## Ti2Zr2Se5S3 in Cm, #8
r2SCAN+D3(BJ) results
ρ_calc: 4.681 g cm⁻³
average nearest-neighbor distance: 2.504 angstrom
a-axis lattice constant: 12.00 angstrom
unit cell dimension b: 7.248 angstrom
cell length c: 8.625 angstrom
cell angle beta (conventional cell): 133.3 degrees

## ScBr3 in R-3, #148, two-dimensional structure, layer count 4
r2SCAN+SOC results
electron affinity: 4.17 eV

## NbO in Pm-3m, #221, W at the Nb position, 8.33% W doping
PBEsol+DMFT results
largest long-lived d-shell local moment in the paramagnetic state: 0.119 μ_B
instantaneous d-shell moment (maximum over sites): 1.594 μ_B

## CuFrF3 in I4/mcm, #140, Ga at the Cu position, sublattice concentration 1/6
PBEsol results
substitutional energy: -3.48 eV

## HfCo2Ga in Fm-3m
r2SCAN results
D(E) averaged from about 0.4 eV below to about 0.4 eV above EF: 0.434 states/eV per atom
spin polarisation of the electronic states near the Fermi level: 49.10 %
largest atomic spin magnetic moment: 0.752 μ_B

## AgAuYCa in F-43m, #216, (110) face, 5.0 Å thick layer
PBEsol results
D(E) averaged from about 0.2 eV below to about 0.2 eV above EF: 0.972 states/eV per atom

## rhombohedral CaUO4, neutral Ca vacancy, 24-atom simulation cell
PBEsol+SOC results
remark: doubtful: the moment doesn't fit the electron count, so bands are partly filled on this k-mesh
cell spin magnetic moment: 0.989 μ_B
largest atomic spin magnetic moment: 0.092 μ_B
largest magnitude of the atomic orbital moment μL: 0.026 μ_B

## SnSr4P in P4/mmm, #123
r2SCAN+D3(BJ)-ATM+SOC results
remark: doubtful: it includes the strain energy of another functional's geometry
E_f: -0.87 eV atom⁻¹

## Sc3Zr in P-6m2, Na substituting for Zr, 1 in 9
HSE06 results
remark: doubtful: it includes the strain energy of another functional's geometry
substitutional energy: 1.49 eV

## layered RhLiO2 in R-3m, #166
HSE06 results
calculated Eg (direct): 3.410 eV

## InAl7Ir2Ba2 in P2/m, #10
HISS results
remark: doubtful
D(E) averaged from about 0.4 eV below to about 0.4 eV above EF: 0.247 states/eV per atom

## high-pressure clinoenstatite (MgSiO3) in C2/c, Fe substituting for Si, 25% Fe
PBEsol+U results
cell spin magnetic moment: 4 μ_B
largest atomic spin magnetic moment: 3.193 μ_B

## Sc5RbSe8 in C2/m, #12
SOGGA results
remark: doubtful
electron effective mass m*: 0.60 m0

## AlGa5As2Sb4 in Pmm2, #25, Sn at the Sb position (site 4 of 4), sublattice concentration 1/8
PBEsol results
calculated occupied-unoccupied gap: 0.000 eV

## AuHgNi10 in C2/m, #12
r2SCAN results
remark: doubtful
Voigt–Reuss–Hill shear modulus: 78.15 GPa
isotropic Young's modulus in the Voigt–Reuss–Hill (VRH) scheme: 205.3 GPa
highest Γ-point phonon frequency of the simulation cell: 269.0 cm^-1
ΔE_mix vs. Cmmm Ni5Au and Cmmm Ni5Hg: -1.765 meV atom⁻¹
Poisson's ratio (Hill): 0.313
polycrystalline longitudinal sound velocity: 5.016 km s⁻¹

## Pd2Y7Se2 in Imm2, #44, neutral Pd vacancy, 33-atom supercell, elemental reference states
r2SCAN results
formation energy: 2.75 eV

## BaIn2Sb in P4mm, Sn substituting for In, 1 in 16
r2SCAN results
a-axis lattice constant: 4.605 angstrom
cell length c: 6.401 angstrom
mean dopant–neighbour distance over the 6 closest atoms: 3.203 angstrom
relative variation of the volume per atom: -0.190 %

## TiHfSSe3, two-dimensional structure
r2SCAN+D3(BJ)-ATM results
ionization potential: 5.71 eV

## Ag2Cu3 in R-3m, (10-11) surface, 9.4 Å film
r2SCAN results
electron work function: 4.27 eV

## Zn4RhSc in F-43m, #216, W at the Sc position, sublattice concentration 1/4
DD-r2SCANH results
cell spin magnetic moment: 3 μ_B
largest atomic spin magnetic moment: 1.774 μ_B

## BaAuGe in P63/mmc, In substituting for Au, 1 in 8
TM results
D(E) averaged from about 0.4 eV below to about 0.4 eV above EF: 0.670 states/eV per atom

## Al3Ag4 in Immm, #71
PBEsol results
D(E) averaged from about 0.2 eV below to about 0.2 eV above EF: 0.285 states/eV per atom

## Ni2PtFe3 in P4/mmm, #123, (110) face, 5.5 Å thick layer
HSE06 results
remark: doubtful: it includes the strain energy of another functional's geometry
surface energy σ: 2.04 J/m²

## Al2GaSe3 in C2/m, #12
rev-vdW-DF2 results
electron effective mass m*: 0.26 m0